Simulation summary

formula & space group & case & functional & remark & result \\
\hline
Cu & No. 225 & cleavage through a sheet of Bi on Cu sites in the (111) plane, 6.03 Bi atoms/nm² (1 per 3 primitive surface cells), charge-neutral supercell, cleaved between atomic layers 2.06 Å apart & PBEsol on rescaled r2SCAN geometries & not checked against measurements; the guests by themselves already part the crystal & relaxed W$_{sep}$ (total for the two surfaces) 1.118 J/m^2 \\
CaF$_{2}$ & No. 225 & cleavage on the (100) plane, C1 (fluorite) structure, cleaved so that one plane's atoms go partly to each side, both faces ending in F & DFT-r2SCAN & not checked against measurements; may depend on the slab's thickness & relaxed work of separation W$_{sep}$ in the 1×1 surface cell (both surfaces combined) 2.08 J/m^2 \\
Ga$_{2}$O$_{3}$ & No. 12 & cleavage on the (111) plane, β-Ga₂O₃ prototype, setting b < c < a, β = 104°, O/O terminations, atomic plane spacing of 1.16 Å at the cut & PBEsol on rescaled r2SCAN geometries & not checked against measurements; a lower structure may be missing & relaxed work of separation W$_{sep}$ in the 1×1 surface cell (both surfaces combined) 2.79 J/m^2 \\
Ir & No. 225 & cleavage through a sheet of Be on Ir sites in the (111) plane, 3.91 Be atoms/nm² (1 per 4 primitive surface cells), charge-neutral supercell, cleaved between atomic layers 2.22 Å apart & r2SCAN+rVV10 on r2SCAN geometries & not checked against measurements & relaxed W$_{sep}$ (total for the two surfaces) 5.95 J/m^2 \\